Relaxed structures from a DFT study of Rh on Mg's site in MgZnO2 (Pmc21)

They can include metastable forms and reference structures, such as a clean host or a free molecule. Learned potentials proposed many of the starting structures, and made any amorphous part.

A periodic cell (Mg15O32RhZn16, charge +1, atomic moments summing to 1.9 μB), relaxed in r2SCAN with forces of up to 0.19 eV/Å left:
64
Lattice="-6.5291 5.614 5.1527 -6.5291 5.614 -5.1527 -6.5291 -5.614 5.1527" pbc="T T T"
Mg -6.525 4.561 -2.584
Mg -9.784 4.661 -2.574
O -8.166 3.745 -1.97
O -4.885 3.744 -1.97
O -9.794 6.53 -1.954
Zn -11.348 9.303 -0.051
Mg -9.738 0.94 -0.037
Mg -3.314 0.942 -0.038
Mg -6.526 0.962 -0.016
Zn -8.15 3.747 0.022
Zn -4.902 3.748 0.022
Zn -11.419 3.831 -0.047
Mg -13.055 6.581 0.015
Mg -9.771 6.567 0.022
Rh -13.057 0.924 0.296
O -8.144 1.865 0.589
O -4.908 1.866 0.589
O -11.296 1.959 0.577
O -13.055 4.7 0.608
O -9.783 4.7 0.598
O -6.526 4.75 0.607
O -11.406 7.461 0.594
O -13.052 10.123 0.581
Mg -9.797 -0.952 2.579
Mg -6.526 -0.933 2.559
Zn -14.78 1.928 2.579
Zn -11.331 1.928 2.578
Zn -8.148 1.859 2.572
Zn -4.905 1.859 2.572
Mg -13.055 4.666 2.583
Mg -9.795 4.661 2.56
Mg -6.526 4.662 2.603
Zn -14.693 7.48 2.579
Zn -11.419 7.48 2.578
O -13.055 0.911 2.893
O -8.15 -1.857 3.133
O -4.902 -1.858 3.133
O -8.166 3.751 3.138
O -4.885 3.751 3.137
O -9.788 0.917 3.2
O -6.526 0.923 3.197
O -14.686 3.765 3.188
O -11.423 3.766 3.188
O -16.333 6.527 3.157
O -13.056 6.54 3.168
O -9.778 6.528 3.156
Mg -13.055 0.958 5.02
Zn -8.163 -1.78 5.104
Zn -8.229 3.693 5.104
Mg -9.811 0.955 5.176
Zn -14.678 3.753 5.182
Zn -11.433 3.755 5.181
O -8.286 -3.652 5.729
O -14.642 1.85 5.746
O -8.175 1.85 5.746
O -11.469 1.852 5.747
O -13.056 4.712 5.749
O -9.799 -0.912 5.75
O -16.327 4.7 5.758
O -9.783 4.702 5.757
Mg -9.785 -0.954 7.713
Zn -14.686 1.875 7.749
Zn -11.426 1.874 7.751
O -13.057 0.914 8.569

A periodic cell (Mg15O32RhZn16, charge +1, atomic moments summing to 3.9 μB), relaxed in r2SCAN with forces of up to 0.26 eV/Å left:
64
Lattice="-6.5291 5.614 5.1527 -6.5291 5.614 -5.1527 -6.5291 -5.614 5.1527" pbc="T T T"
Mg -9.79 4.661 -2.575
Mg -6.525 4.636 -2.5
O -8.173 3.744 -1.982
O -4.878 3.743 -1.982
O -9.797 6.533 -1.98
Mg -9.725 0.932 -0.019
Mg -3.328 0.933 -0.018
Rh -13.059 0.962 0.006
Mg -6.527 0.956 -0.002
Zn -8.157 3.745 0.003
Zn -4.895 3.745 0.003
Zn -11.414 3.802 -0.002
Mg -13.054 6.573 0.005
Mg -9.793 6.563 -0.008
Zn -11.377 9.319 -0.015
O -11.325 1.891 0.606
O -8.143 1.87 0.595
O -4.911 1.87 0.595
O -13.053 4.694 0.609
O -9.782 4.699 0.604
O -6.526 4.705 0.59
O -11.418 7.465 0.593
O -13.052 10.219 0.665
Mg -9.791 -0.952 2.578
Mg -6.526 -0.946 2.574
Zn -14.701 1.876 2.634
Zn -11.41 1.877 2.635
Zn -8.15 1.872 2.578
Zn -4.904 1.871 2.578
Mg -6.526 4.642 2.552
Mg -13.055 4.663 2.582
Mg -9.785 4.659 2.571
Zn -14.682 7.479 2.58
Zn -11.43 7.479 2.58
O -8.155 -1.857 3.174
O -4.896 -1.858 3.175
O -13.056 0.92 3.161
O -9.785 0.92 3.174
O -6.527 0.92 3.188
O -14.691 3.757 3.16
O -11.418 3.758 3.161
O -8.151 3.762 3.169
O -4.9 3.762 3.168
O -16.329 6.533 3.172
O -13.055 6.532 3.181
O -9.781 6.533 3.173
Zn -8.165 -1.805 5.15
Mg -13.055 0.959 5.146
Mg -9.788 0.952 5.146
Zn -8.203 3.707 5.138
Zn -14.681 3.756 5.148
Zn -11.431 3.756 5.148
O -14.691 1.868 5.712
O -11.419 1.868 5.713
O -8.161 1.852 5.745
O -8.259 -3.716 5.755
O -9.799 -0.912 5.756
O -16.324 4.692 5.758
O -13.055 4.698 5.757
O -9.786 4.692 5.758
Mg -9.795 -0.955 7.723
Zn -14.746 1.914 7.678
Zn -11.367 1.913 7.679
O -13.056 0.96 8.23

A periodic cell (Mg15O32RhZn16, charge +3), relaxed in r2SCAN with forces of up to 0.19 eV/Å left:
64
Lattice="-6.5291 5.614 5.1527 -6.5291 5.614 -5.1527 -6.5291 -5.614 5.1527" pbc="T T T"
Mg -6.528 4.535 -2.558
Mg -9.793 4.655 -2.556
O -8.168 3.751 -1.963
O -4.888 3.751 -1.962
O -9.804 6.523 -1.924
Mg -9.716 0.918 -0.056
Mg -3.34 0.918 -0.055
Zn -11.44 3.879 -0.062
Zn -11.264 9.266 -0.074
Mg -6.528 0.98 0.011
Zn -8.15 3.749 0.031
Zn -4.906 3.749 0.031
Mg -13.057 6.583 0.029
Mg -9.792 6.554 0.061
Rh -13.057 0.934 0.387
O -13.057 10.311 0.534
O -11.449 1.861 0.562
O -8.175 1.874 0.606
O -4.882 1.873 0.606
O -13.058 4.684 0.638
O -9.813 4.663 0.608
O -6.528 4.747 0.626
O -11.427 7.488 0.62
Mg -9.793 -0.959 2.598
Mg -6.528 -0.932 2.559
O -13.059 0.914 2.621
Zn -8.14 1.853 2.587
Zn -4.916 1.854 2.586
Mg -13.057 4.67 2.623
Mg -9.8 4.655 2.569
Mg -6.528 4.663 2.631
Zn -14.688 7.477 2.61
Zn -11.426 7.477 2.61
Zn -14.81 1.922 2.686
Zn -11.306 1.921 2.689
O -8.145 -1.87 3.155
O -4.911 -1.871 3.155
O -9.781 0.909 3.229
O -6.528 0.916 3.213
O -14.691 3.753 3.202
O -11.423 3.753 3.202
O -8.167 3.753 3.154
O -4.89 3.753 3.155
O -16.339 6.524 3.156
O -13.057 6.544 3.195
O -9.775 6.525 3.156
Zn -8.146 -1.736 5.091
Zn -8.323 3.651 5.078
Mg -9.794 0.941 5.213
Mg -13.057 0.965 5.157
Zn -14.675 3.76 5.205
Zn -11.441 3.76 5.205
O -8.135 -3.754 5.713
O -9.772 -0.95 5.761
O -14.662 1.851 5.76
O -11.453 1.852 5.762
O -8.158 1.873 5.772
O -16.335 4.711 5.776
O -13.057 4.719 5.753
O -9.78 4.71 5.776
Mg -9.785 -0.96 7.722
Zn -14.69 1.874 7.764
Zn -11.425 1.873 7.766
O -13.058 0.925 8.65

A periodic cell (Mg15O32RhZn16, charge +3, atomic moments summing to 1.9 μB), relaxed in r2SCAN with forces of up to 0.15 eV/Å left:
64
Lattice="-6.5291 5.614 5.1527 -6.5291 5.614 -5.1527 -6.5291 -5.614 5.1527" pbc="T T T"
Mg -6.525 4.589 -2.601
Mg -9.795 4.653 -2.549
O -8.147 3.769 -1.969
O -4.906 3.769 -1.966
O -9.825 6.521 -1.925
Mg -9.663 0.878 -0.056
Mg -3.399 0.885 -0.056
Mg -6.531 0.965 0.018
Zn -8.138 3.749 0.031
Zn -11.408 3.814 -0.035
Zn -4.917 3.751 0.033
Mg -13.055 6.553 0.027
Zn -11.305 9.306 -0.046
Mg -9.81 6.555 0.058
Rh -13.073 1.064 0.369
O -13.037 10.369 0.518
O -11.315 1.785 0.551
O -8.152 1.875 0.609
O -4.911 1.877 0.608
O -13.051 4.638 0.63
O -9.802 4.665 0.607
O -11.441 7.496 0.618
O -6.529 4.752 0.651
Mg -9.79 -0.959 2.605
Mg -6.526 -0.945 2.573
O -13.067 0.977 2.573
Zn -8.127 1.869 2.591
Zn -4.936 1.871 2.59
Mg -9.794 4.645 2.567
Mg -13.054 4.653 2.614
Zn -14.664 7.499 2.601
Zn -11.452 7.5 2.6
Zn -14.853 1.928 2.657
Zn -11.273 1.919 2.651
Mg -6.528 4.675 2.657
O -16.315 6.526 3.146
O -9.801 6.525 3.145
O -8.148 -1.881 3.169
O -4.907 -1.885 3.173
O -9.767 0.908 3.23
O -6.53 0.905 3.214
O -14.693 3.747 3.192
O -11.418 3.741 3.193
O -8.162 3.762 3.172
O -4.889 3.764 3.168
O -13.057 6.53 3.196
Zn -8.172 -1.776 5.112
Zn -8.264 3.689 5.11
Mg -9.78 0.949 5.212
Mg -13.057 0.961 5.178
Zn -14.664 3.737 5.196
Zn -11.442 3.743 5.197
O -8.285 -3.795 5.699
O -9.784 -0.941 5.757
O -14.669 1.836 5.764
O -11.45 1.842 5.77
O -8.142 1.879 5.772
O -16.305 4.677 5.783
O -13.055 4.7 5.759
O -9.794 4.682 5.781
Mg -9.789 -0.964 7.715
Zn -14.726 1.882 7.757
Zn -11.395 1.878 7.763
O -13.066 0.98 8.672

A periodic cell (Mg15O32RhZn16, charge -1, atomic moments summing to 2 μB), relaxed in r2SCAN with forces of up to 0.28 eV/Å left:
64
Lattice="-6.5291 5.614 5.1527 -6.5291 5.614 -5.1527 -6.5291 -5.614 5.1527" pbc="T T T"
Mg -6.525 4.715 -2.472
O -8.175 3.747 -1.99
O -4.874 3.746 -1.989
O -9.776 6.535 -2.002
Mg -9.796 0.963 -0.008
Mg -6.528 0.963 -0.019
Mg -3.26 0.965 -0.01
Zn -8.171 3.734 -0.006
Zn -4.881 3.734 -0.005
Zn -11.423 3.799 -0.01
Mg -9.776 6.569 -0.039
Zn -11.368 9.31 -0.02
Rh -13.083 0.791 0.323
O -8.157 1.846 0.574
O -4.899 1.846 0.573
O -11.304 1.983 0.643
O -6.527 4.583 0.594
O -13.052 4.735 0.588
O -9.773 4.719 0.595
O -11.407 7.431 0.571
O -13.047 9.966 0.722
Mg -9.8 -0.943 2.552
Mg -6.524 -0.946 2.554
Mg -3.251 -0.943 2.553
Zn -14.591 1.84 2.63
Zn -11.519 1.842 2.631
Zn -8.176 1.863 2.553
Zn -4.876 1.861 2.552
Mg -6.525 4.638 2.58
Mg -13.054 4.675 2.554
Mg -9.792 4.664 2.558
Zn -14.682 7.489 2.555
Zn -11.426 7.489 2.554
O -14.679 3.774 3.142
O -11.43 3.774 3.142
O -8.163 -1.823 3.156
O -4.887 -1.825 3.159
O -9.805 0.922 3.15
O -6.526 0.929 3.157
O -8.171 3.742 3.157
O -4.879 3.741 3.154
O -16.305 6.533 3.183
O -13.054 6.541 3.167
O -9.805 6.533 3.181
O -13.053 0.921 3.476
Zn -8.159 -1.797 5.138
Mg -9.804 0.961 5.113
Mg -6.525 0.977 5.126
Zn -8.204 3.702 5.136
Zn -14.681 3.763 5.123
Zn -11.424 3.764 5.122
Mg -13.054 0.962 5.496
O -9.81 -0.888 5.748
O -8.17 1.82 5.723
O -14.772 1.933 5.726
O -11.338 1.935 5.727
O -16.324 4.712 5.739
O -13.053 4.714 5.741
O -9.783 4.713 5.739
O -8.298 -3.608 5.797
Mg -9.787 -0.949 7.711
O -13.055 0.944 7.688
Zn -14.724 1.899 7.742
Zn -11.386 1.899 7.743

A periodic cell (Mg15O32RhZn16, charge -3), relaxed in r2SCAN with forces of up to 0.38 eV/Å left:
64
Lattice="-6.5291 5.614 5.1527 -6.5291 5.614 -5.1527 -6.5291 -5.614 5.1527" pbc="T T T"
Mg -9.733 4.702 -2.613
Mg -6.525 4.756 -2.544
O -8.145 3.746 -1.959
O -4.868 3.767 -1.958
O -9.769 6.546 -1.948
Zn -11.229 9.281 -0.064
Mg -3.203 0.907 0.005
Mg -9.799 0.956 -0.005
Mg -6.511 0.952 -0.045
Zn -8.137 3.721 0.02
Zn -4.86 3.743 0.021
Zn -11.425 3.764 0.02
Mg -9.727 6.542 0.005
O -8.134 1.824 0.562
O -4.888 1.835 0.551
O -11.294 1.962 0.618
O -9.744 4.699 0.621
O -13.024 4.832 0.571
O -11.349 7.415 0.578
O -6.51 4.558 0.688
O -12.817 9.901 0.704
Mg -9.793 -0.938 2.544
Mg -6.483 -0.928 2.541
Zn -14.545 1.738 2.507
Zn -11.548 1.81 2.528
Zn -4.83 1.847 2.523
Zn -8.169 1.864 2.543
Mg -13.059 4.672 2.526
Zn -14.666 7.521 2.522
Mg -9.79 4.646 2.585
Zn -11.41 7.525 2.556
Mg -6.514 4.635 2.692
O -8.134 -1.792 3.111
O -9.791 0.924 3.138
O -6.502 0.949 3.148
O -14.654 3.723 3.129
O -4.82 3.73 3.115
O -11.451 3.754 3.103
O -13.047 6.544 3.141
O -4.855 -1.797 3.184
O -8.177 3.714 3.163
O -16.258 6.527 3.179
O -9.831 6.523 3.171
O -12.968 0.911 3.549
Zn -8.138 -1.644 5.082
Mg -9.796 1.055 5.091
Mg -6.508 1.08 5.116
Zn -14.654 3.702 5.111
Zn -11.516 3.708 5.077
Zn -8.186 3.956 5.197
Rh -7.134 -5.022 5.591
Mg -13.027 0.923 5.558
O -8.443 -3.369 5.71
O -9.818 -0.785 5.732
O -8.164 1.94 5.695
O -16.238 4.709 5.738
O -13.086 4.72 5.734
O -14.732 1.902 5.81
O -11.351 1.923 5.777
O -10.009 4.665 5.766
Mg -9.738 -0.952 7.681
O -12.995 0.937 7.783
Zn -11.349 1.927 7.788
Zn -14.676 1.865 7.886

A periodic cell (Mg15O32RhZn16, charge -2, atomic moments summing to 1 μB), relaxed in r2SCAN with forces of up to 0.36 eV/Å left:
64
Lattice="-6.5291 5.614 5.1527 -6.5291 5.614 -5.1527 -6.5291 -5.614 5.1527" pbc="T T T"
Mg -6.522 4.713 -2.448
O -8.177 3.743 -1.959
O -4.857 3.747 -1.951
O -9.748 6.542 -2.004
Zn -11.297 9.294 -0.051
Mg -3.177 0.931 0.001
Mg -9.86 0.977 0.003
Mg -6.522 0.968 -0.034
Zn -8.173 3.716 0.019
Zn -4.86 3.723 0.025
Zn -11.443 3.786 0.012
Mg -9.742 6.555 -0.041
Rh -13.43 0.503 0.442
O -8.171 1.823 0.567
O -4.867 1.822 0.562
O -11.407 1.968 0.611
O -6.522 4.56 0.634
O -9.767 4.715 0.602
O -13.045 4.816 0.577
O -11.359 7.418 0.568
O -12.94 9.786 0.785
Mg -9.804 -0.939 2.542
Mg -6.51 -0.924 2.544
Zn -14.534 1.785 2.548
Zn -8.178 1.86 2.546
Zn -4.845 1.852 2.537
Mg -13.062 4.689 2.534
Zn -14.691 7.511 2.527
Mg -3.239 -0.938 2.551
Zn -11.541 1.83 2.564
Mg -6.531 4.647 2.637
Mg -9.803 4.665 2.564
Zn -11.409 7.506 2.551
O -8.153 -1.796 3.123
O -9.811 0.926 3.133
O -6.512 0.952 3.15
O -14.669 3.746 3.119
O -8.187 3.726 3.141
O -4.856 3.738 3.131
O -11.449 3.77 3.117
O -13.057 6.559 3.15
O -4.885 -1.804 3.172
O -16.297 6.538 3.188
O -9.806 6.532 3.18
O -13.006 0.92 3.525
Zn -8.137 -1.714 5.102
Mg -9.81 1.001 5.094
Mg -6.519 1.057 5.123
Zn -14.677 3.745 5.101
Zn -11.481 3.739 5.094
Zn -8.204 3.84 5.144
Mg -13.043 0.946 5.535
O -8.278 -3.492 5.723
O -9.807 -0.843 5.744
O -11.347 1.932 5.748
O -8.189 1.887 5.697
O -16.295 4.718 5.732
O -13.078 4.723 5.732
O -14.755 1.928 5.754
O -9.903 4.68 5.753
Mg -9.767 -0.94 7.702
O -13.032 0.949 7.717
Zn -14.705 1.896 7.792
Zn -11.377 1.921 7.762

A periodic cell (Mg15O32RhZn16, atomic moments summing to 2.8 μB), relaxed in r2SCAN with forces of up to 0.21 eV/Å left:
64
Lattice="-6.5291 5.614 5.1527 -6.5291 5.614 -5.1527 -6.5291 -5.614 5.1527" pbc="T T T"
Mg -6.526 4.64 -2.52
O -8.175 3.744 -1.98
O -4.877 3.743 -1.979
O -9.796 6.533 -1.97
Mg -9.762 0.954 -0.004
Mg -6.526 0.957 -0.007
Mg -3.289 0.955 -0.003
Zn -8.168 3.742 0.003
Zn -4.883 3.742 0.004
Zn -11.417 3.79 -0.006
Mg -13.055 6.58 0.001
Mg -9.785 6.569 -0.006
Zn -11.386 9.324 -0.009
O -8.143 1.864 0.591
O -4.91 1.864 0.592
O -11.298 1.952 0.644
O -13.055 4.709 0.601
O -9.777 4.712 0.609
O -6.526 4.682 0.574
O -11.412 7.452 0.592
O -13.055 10.109 0.673
Mg -6.525 4.635 2.542
Mg -9.793 -0.95 2.574
Mg -6.526 -0.944 2.575
Mg -3.259 -0.946 2.573
Zn -14.685 1.876 2.618
Zn -11.426 1.875 2.614
Zn -8.159 1.867 2.575
Zn -4.894 1.867 2.575
Mg -13.056 4.667 2.571
Mg -9.789 4.664 2.574
Zn -14.687 7.481 2.576
Zn -11.425 7.481 2.576
O -8.158 -1.85 3.162
O -4.893 -1.848 3.162
O -13.055 0.913 3.198
O -9.785 0.918 3.179
O -6.527 0.926 3.183
O -14.687 3.77 3.168
O -11.424 3.769 3.167
O -8.158 3.754 3.161
O -4.893 3.753 3.162
O -16.323 6.537 3.182
O -13.055 6.536 3.177
O -9.789 6.535 3.183
Rh -6.527 -4.707 5.136
Zn -8.163 -1.827 5.147
Mg -9.797 0.955 5.144
Zn -8.195 3.71 5.143
Zn -11.428 3.759 5.149
Mg -13.054 0.961 5.185
Zn -14.683 3.759 5.15
O -8.17 1.838 5.744
O -14.698 1.88 5.716
O -11.411 1.881 5.715
O -8.281 -3.662 5.8
O -9.803 -0.901 5.76
O -16.321 4.701 5.756
O -13.056 4.704 5.759
O -9.789 4.701 5.755
Mg -9.792 -0.948 7.726
Zn -14.722 1.895 7.707
Zn -11.391 1.898 7.704
O -13.055 0.931 8.115

A periodic cell (Mg15O32RhZn16, charge +2, atomic moments summing to 1 μB), relaxed in r2SCAN with forces of up to 0.28 eV/Å left:
64
Lattice="-6.5291 5.614 5.1527 -6.5291 5.614 -5.1527 -6.5291 -5.614 5.1527" pbc="T T T"
Mg -6.52 4.497 -2.565
Mg -9.787 4.655 -2.559
O -8.174 3.739 -1.954
O -4.873 3.735 -1.945
O -9.786 6.529 -1.94
Zn -11.286 9.262 -0.064
Mg -9.779 0.948 -0.028
Mg -6.532 0.98 0.008
Mg -3.287 0.958 -0.028
Zn -8.157 3.749 0.037
Zn -4.895 3.751 0.045
Zn -11.456 3.866 -0.047
Mg -13.056 6.6 0.028
Mg -9.775 6.552 0.044
Rh -13.076 0.854 0.393
O -11.482 1.935 0.568
O -8.185 1.867 0.6
O -4.881 1.867 0.603
O -13.058 4.727 0.638
O -9.811 4.671 0.613
O -6.528 4.743 0.622
O -11.403 7.461 0.619
O -13.025 10.135 0.565
Mg -9.796 -0.955 2.595
Mg -6.526 -0.924 2.561
Zn -14.785 1.936 2.634
Zn -11.34 1.934 2.632
Zn -8.151 1.856 2.58
Zn -4.907 1.854 2.583
Mg -16.311 4.667 2.574
Mg -13.057 4.68 2.614
Mg -9.799 4.661 2.578
Mg -6.524 4.65 2.626
Zn -14.707 7.468 2.608
Zn -11.411 7.468 2.608
O -13.063 0.871 2.688
O -8.144 -1.859 3.141
O -4.911 -1.864 3.148
O -8.17 3.747 3.148
O -4.877 3.746 3.146
O -9.803 0.922 3.207
O -6.53 0.928 3.208
O -14.687 3.765 3.209
O -11.427 3.762 3.208
O -16.36 6.533 3.173
O -9.762 6.528 3.175
O -13.059 6.553 3.193
Zn -8.136 -1.736 5.097
Mg -13.059 0.953 5.105
Zn -8.267 3.665 5.091
Mg -9.809 0.953 5.193
Zn -14.679 3.762 5.207
Zn -11.428 3.764 5.208
O -8.131 -3.644 5.725
O -9.777 -0.924 5.762
O -14.649 1.848 5.759
O -11.469 1.851 5.759
O -8.176 1.86 5.769
O -16.338 4.716 5.774
O -13.053 4.721 5.755
O -9.762 4.721 5.771
Zn -14.666 1.869 7.774
Zn -11.463 1.866 7.774
O -13.068 0.878 8.637

A periodic cell (Mg15O32RhZn16, charge +2, atomic moments summing to 1 μB), relaxed in r2SCAN with forces of up to 0.23 eV/Å left:
64
Lattice="-6.5291 5.614 5.1527 -6.5291 5.614 -5.1527 -6.5291 -5.614 5.1527" pbc="T T T"
Mg -6.556 4.596 -2.581
O -8.187 3.782 -1.974
O -4.913 3.786 -1.989
O -9.819 6.56 -1.949
Mg -3.344 0.927 -0.07
Mg -9.703 0.96 -0.072
Zn -11.423 3.899 -0.073
Zn -11.393 9.352 -0.058
Mg -6.528 0.995 -0.011
Zn -8.157 3.788 0.019
Zn -4.922 3.777 0.011
Mg -9.8 6.616 0.03
Rh -12.991 1.015 0.354
O -8.149 1.907 0.584
O -4.893 1.897 0.582
O -11.304 1.97 0.561
O -13.073 4.695 0.61
O -9.804 4.735 0.586
O -6.533 4.792 0.598
O -11.449 7.526 0.59
O -13.17 10.317 0.552
Mg -6.547 -0.911 2.548
Mg -9.809 4.695 2.544
Mg -9.807 -0.93 2.575
Mg -3.28 -0.923 2.575
Zn -14.805 1.933 2.617
Zn -8.133 1.889 2.566
Zn -4.931 1.892 2.568
Zn -11.276 1.971 2.631
Mg -13.072 4.689 2.592
Mg -6.543 4.715 2.603
Zn -14.692 7.515 2.577
Zn -11.439 7.513 2.58
O -13.032 0.963 2.776
O -8.164 -1.848 3.143
O -4.922 -1.837 3.129
O -8.179 3.789 3.125
O -4.918 3.788 3.145
O -16.335 6.549 3.13
O -9.784 6.564 3.132
O -9.767 0.935 3.208
O -6.532 0.937 3.195
O -14.705 3.771 3.173
O -11.43 3.8 3.185
O -13.065 6.564 3.17
Mg -13.06 0.994 5.021
Zn -8.161 -1.799 5.099
Zn -8.307 3.706 5.072
Mg -9.798 0.953 5.189
Mg -6.546 0.981 5.162
Zn -14.713 3.78 5.176
Zn -11.469 3.776 5.186
O -8.212 -3.794 5.716
O -9.782 -0.937 5.745
O -14.652 1.877 5.735
O -11.464 1.864 5.728
O -8.174 1.894 5.744
O -16.37 4.737 5.748
O -13.091 4.736 5.737
O -9.824 4.716 5.756
Mg -9.805 -0.941 7.71
Zn -14.679 1.898 7.739
Zn -11.426 1.904 7.729
O -13.031 0.972 8.624

A periodic cell (Mg15O32RhZn16, charge -1, atomic moments summing to 1.9 μB), relaxed in r2SCAN with forces of up to 0.17 eV/Å left:
64
Lattice="-6.5291 5.614 5.1527 -6.5291 5.614 -5.1527 -6.5291 -5.614 5.1527" pbc="T T T"
Mg -6.54 4.73 -2.513
O -8.182 3.765 -2.002
O -4.898 3.765 -2
O -9.797 6.544 -1.964
Mg -9.869 0.965 0.014
Mg -6.54 0.967 0.008
Mg -3.213 0.968 0.011
Zn -11.462 3.728 0.031
Zn -8.213 3.723 -0.025
Zn -4.865 3.725 -0.023
Mg -9.827 6.585 -0.007
Zn -11.473 9.416 0.015
O -6.54 4.575 0.534
O -8.196 1.844 0.58
O -4.885 1.847 0.582
O -13.066 4.75 0.599
O -9.807 4.714 0.606
O -11.45 7.501 0.577
O -11.41 1.918 0.72
O -13.072 10.306 0.688
Mg -6.542 4.546 2.499
Mg -9.814 -0.925 2.571
Mg -6.539 -0.94 2.585
Mg -3.267 -0.924 2.57
Zn -8.206 1.861 2.562
Zn -4.881 1.863 2.564
Mg -13.067 4.69 2.569
Mg -9.806 4.672 2.578
Zn -14.68 7.503 2.567
Zn -11.454 7.506 2.562
Zn -14.632 1.874 2.658
Zn -11.502 1.871 2.659
O -8.183 -1.819 3.177
O -4.895 -1.821 3.179
O -9.813 0.927 3.193
O -6.542 0.942 3.158
O -8.186 3.739 3.164
O -4.897 3.741 3.164
O -14.693 3.796 3.17
O -11.444 3.794 3.172
O -16.303 6.546 3.186
O -9.831 6.55 3.183
O -13.066 6.553 3.191
O -13.069 0.932 3.379
Rh -6.535 -4.585 4.561
Mg -9.781 0.971 5.15
Mg -6.542 0.993 5.129
Zn -14.709 3.782 5.145
Zn -11.433 3.778 5.147
Zn -8.14 -1.887 5.182
Zn -8.144 3.807 5.168
Mg -13.07 0.945 5.396
O -14.77 1.92 5.718
O -11.369 1.917 5.722
O -8.16 1.892 5.733
O -9.798 -0.9 5.76
O -16.342 4.713 5.759
O -13.07 4.712 5.772
O -9.803 4.717 5.76
O -8.198 -3.697 5.872
O -13.073 0.876 7.624
Mg -9.804 -0.944 7.73
Zn -14.782 1.931 7.71
Zn -11.356 1.923 7.716

A periodic cell (Mg15O32RhZn16, charge -2, atomic moments summing to 1 μB), relaxed in r2SCAN with forces of up to 0.18 eV/Å left:
64
Lattice="-6.5291 5.614 5.1527 -6.5291 5.614 -5.1527 -6.5291 -5.614 5.1527" pbc="T T T"
Mg -9.74 4.725 -2.613
Mg -6.539 4.699 -2.486
O -8.188 3.756 -1.969
O -4.89 3.756 -1.969
O -9.757 6.554 -1.946
Mg -9.925 0.977 -0.017
Mg -6.541 0.973 -0.003
Mg -3.161 0.976 -0.017
Zn -11.525 3.704 -0.044
Zn -8.239 3.704 0
Zn -4.842 3.71 0.001
Mg -9.803 6.562 0.012
Zn -11.476 9.402 -0.006
O -6.542 4.519 0.541
O -8.22 1.813 0.577
O -4.863 1.816 0.574
O -9.835 4.688 0.607
O -13.075 4.773 0.607
O -11.425 7.469 0.565
O -11.43 1.934 0.761
O -13.068 10.084 0.764
Mg -9.868 -0.886 2.542
Mg -6.539 4.489 2.524
Zn -14.688 7.517 2.542
Zn -11.452 7.516 2.542
Mg -6.54 -0.924 2.578
Zn -8.226 1.835 2.561
Zn -4.848 1.829 2.557
Mg -16.32 4.671 2.578
Mg -13.07 4.703 2.568
Mg -9.816 4.676 2.576
Zn -14.6 1.881 2.674
Zn -11.534 1.89 2.685
O -8.234 -1.712 3.122
O -4.846 -1.71 3.12
O -8.209 3.711 3.148
O -4.87 3.706 3.147
O -9.848 0.945 3.209
O -6.538 0.962 3.151
O -14.682 3.803 3.194
O -11.455 3.811 3.196
O -16.301 6.554 3.162
O -13.07 6.57 3.183
O -9.831 6.56 3.162
O -13.067 0.905 3.426
Rh -6.523 -4.316 4.44
Zn -8.099 -1.909 5.111
Mg -6.54 1.004 5.125
Zn -8.131 3.789 5.148
Mg -9.806 0.952 5.168
Zn -14.719 3.786 5.172
Zn -11.427 3.785 5.173
Mg -13.071 0.916 5.462
O -8.182 1.857 5.718
O -16.362 4.729 5.735
O -9.778 4.726 5.731
O -9.779 -0.92 5.763
O -14.764 1.925 5.75
O -11.377 1.924 5.754
O -13.073 4.726 5.765
O -8.181 -3.682 5.903
O -13.076 0.773 7.596
Zn -14.723 1.97 7.768
Zn -11.408 1.968 7.771

A periodic cell (Mg15O32RhZn16, charge +1, atomic moments summing to 1.9 μB), relaxed in r2SCAN with forces of up to 0.19 eV/Å left:
64
Lattice="-6.5291 5.614 5.1527 -6.5291 5.614 -5.1527 -6.5291 -5.614 5.1527" pbc="T T T"
Mg -6.526 4.612 -2.584
Mg -9.785 4.662 -2.575
O -8.159 3.754 -1.971
O -4.893 3.752 -1.972
O -9.806 6.528 -1.952
Mg -9.694 0.906 -0.052
Mg -3.357 0.908 -0.051
Mg -6.527 0.96 -0.01
Zn -11.399 3.801 -0.044
Zn -8.141 3.753 0.022
Zn -4.913 3.753 0.021
Mg -13.056 6.559 0.007
Mg -9.787 6.568 0.022
Zn -11.385 9.325 -0.025
Rh -13.055 1.101 0.224
O -11.255 1.89 0.572
O -8.138 1.87 0.593
O -4.915 1.87 0.592
O -13.055 4.661 0.597
O -9.784 4.695 0.597
O -6.526 4.75 0.633
O -11.423 7.464 0.592
O -13.056 10.207 0.6
Mg -9.796 -0.954 2.578
Mg -6.526 -0.944 2.559
Zn -14.766 1.894 2.606
Zn -11.341 1.893 2.605
Zn -8.143 1.871 2.58
Zn -4.911 1.869 2.579
Mg -13.055 4.656 2.576
Mg -9.79 4.652 2.558
Mg -6.526 4.689 2.627
Zn -14.677 7.489 2.575
Zn -11.434 7.487 2.575
O -13.053 0.937 3.005
O -8.156 -1.861 3.143
O -4.896 -1.86 3.143
O -16.317 6.524 3.146
O -9.793 6.523 3.147
O -9.774 0.913 3.201
O -6.527 0.913 3.19
O -14.689 3.752 3.165
O -11.42 3.752 3.164
O -8.159 3.761 3.155
O -4.893 3.76 3.154
O -13.056 6.526 3.173
Zn -8.181 -1.813 5.108
Mg -13.055 0.96 5.056
Zn -8.199 3.712 5.128
Mg -9.795 0.954 5.175
Zn -14.678 3.742 5.161
Zn -11.434 3.744 5.16
O -8.324 -3.724 5.726
O -9.797 -0.92 5.749
O -14.658 1.849 5.737
O -11.452 1.851 5.736
O -8.159 1.851 5.745
O -13.056 4.703 5.742
O -16.315 4.682 5.756
O -9.797 4.683 5.757
Mg -9.791 -0.962 7.71
Zn -14.711 1.882 7.725
Zn -11.4 1.884 7.724
O -13.054 0.989 8.499
